[r2SCAN] Sr₂Ag₄AuGa₃ (space group P-4m2): electrons per atom (filled shells, Ga 4p) = 2.7, band centre from the Fermi level (filled shells, Ga 4p) = -2.32 eV
[r²SCAN+rVV10] Tl₂Cr₃Te₆ (space group C2/m): field gradient Vzz (Tl) = -9.09 ×10²¹ V/m², field gradient's asymmetry (Tl) = 0.19
[r2SCAN] Ba₂Ir₃PtSb₄ (space group P-4m2): density = 10.9 g/cm³
[r²SCAN+rVV10 shifted to the HSE06 gap] Rb₃LiPa₂S₆ (space group C2/m): calculated onset above band gap = 0.02 eV, onset of direct absorption at 10 per μm = 4.73 eV, direct absorption at 589 nm = 0.00 per μm, efficiency of an ideal solar cell 0.5 μm thick by direct absorption = 14.0 %
[r2SCAN] La5IrAu2 (space group Pbam): states at the Fermi level per eV per atom of its element (La 5d) = 1.15, states at the Fermi level per eV per atom of its element (La 4f) = 0.13, states at the Fermi level per eV per atom of its element (Ir 5d) = 0.17, states at the Fermi level per eV per atom of its element (Au 5d) = 0.061
[r²SCAN+rVV10] BaPt₂Se₃ (space group P4₁2₁2): electron density of states mass = 3.9 m_e, effective density of conduction states at 300 K = 1.9e+20 per cm³, distance to the next conduction band = 0.00 eV, hole mass = 2.6 m_e, hole density of states mass = 2.6 m_e, effective density of valence states at 300 K = 1e+20 per cm³
[HSE06] KBiTe₂O₈ (space group C2/c): calculated least direct gap = 3.61 eV, calculated band gap with spin-orbit coupling = 3.12 eV, calculated least direct gap with spin-orbit coupling = 3.47 eV
[r²SCAN+rVV10 shifted to the HSE06 gap] C15H8Cl4N2O (space group P-1): refractive index at long wavelengths = 1.90, electronic permittivity = 3.63, refractive index at 589 nm = 1.99, birefringence at long wavelengths = 0.331, birefringence at 589 nm = 0.442, Abbe number = 12
[r2SCAN] Mg₁₅Zn (space group P-6m2): formation energy = 0.0 eV/atom
[r2SCAN] Sc₄InSbO (space group Cmcm), 121Sb Mössbauer spectrum: isomer shift against InSb (Sb) = 1.81 mm/s, quadrupole coupling (Sb) = 1.52 mm/s, field gradient Vzz (Sb) = -3.46 ×10²¹ V/m², field gradient's asymmetry (Sb) = 0.10
[r2SCAN] SrAg₂Ga₃ (space group Cmcm): calculated band gap = 0.0 eV
[r2SCAN] SrAgGe₂ (space group Pnma): formation energy = -0.4 eV/atom
[r²SCAN+U] Na₃Cr(AsO₄)(CO₃) (space group P2₁/m): field gradient Vzz (As) = -2.99 ×10²¹ V/m², field gradient's asymmetry (As) = 0.05, quadrupole coupling size (As) = 22.5 MHz, highest NQR line (As) = 11.3 MHz
[r²SCAN+rVV10] Ba₂UTiS₆ (space group C2/m): site moments (U) = 1.44 μB, site moments (Ti) = 0.47 μB
[r²SCAN+rVV10] Rb₂NpPuBr₈ (space group P-1): calculated band gap = 0.7 eV
[r2SCAN] Cu₈Ge (space group I4/mmm): interband ε2 (3 eV) = 8.4, interband ε2 (5 eV) = 6.8
[r2SCAN] La₅Mg (space group P4/mmm): elastic constant (C11) = 46.7 GPa, elastic constant (C12) = 1.0 GPa, elastic constant (C13) = 21.8 GPa, elastic constant (C33) = 37.9 GPa, elastic constant (C44) = 29.3 GPa, elastic constant (C66) = 10.5 GPa
[r2SCAN] La4IrGe2 (space group C2/m): states at the Fermi level = 0.85 per eV per atom
[r2SCAN] RbLa2C6O6N6Cl (space group P63/m): mean Bader basin volume (Rb) = 27.7 Å³, mean Bader basin volume (La) = 18.0 Å³, mean Bader basin volume (C) = 4.2 Å³, mean Bader basin volume (O) = 13.5 Å³, mean Bader basin volume (N) = 13.8 Å³, mean Bader basin volume (Cl) = 33.9 Å³
[r2SCAN] CoIr3 (space group P4/mmm): interband ε2 (0.5 eV) = 146, interband ε2 (0.75 eV) = 93, interband ε2 (1 eV) = 80, interband ε2 (1.25 eV) = 59, interband ε2 (1.5 eV) = 48, interband ε2 (2 eV) = 36
[r2SCAN] Y4SnN3 (space group P63/mmc): bulk modulus = 126 GPa
[r²SCAN shifted to the HSE06 gap] K₂Ag₂PuS₄ (space group C2/m): refractive index at long wavelengths = 2.51, electronic permittivity = 6.30, refractive index at 589 nm = 2.15, birefringence at long wavelengths = 0.445, birefringence at 589 nm = 0.481, onset of direct absorption at 1 per μm = 1.45 eV
[r2SCAN] NiTa₈C₄S₈ (space group R-3m): mean Bader basin volume (Ni) = 10.4 Å³, mean Bader basin volume (Ta) = 11.5 Å³, mean Bader basin volume (C) = 11.9 Å³, mean Bader basin volume (S) = 21.5 Å³
[r2SCAN] La₂Pd₅Sn₂ (space group P4/mmm): field gradient Vzz (Sn) = 12.7 ×10²¹ V/m², field gradient's asymmetry (Sn) = 0.00